Calculations on GeSnPSb [R3m] with PBE+D3(BJ) yield a cell volume per atom of 29.7 Å³/atom.
Calculations on the manganese sulfide MnS2 [Pnnm] with SCAN yield a magnetic moment of 0.00 Bohr magnetons per atom.